First-principles data

Task: estimate the HSE result for sphalerite zinc telluride.
Answer: calculated band gap 2.25 eV
Experimentally, it has a band gap of 2.26 eV (298 K).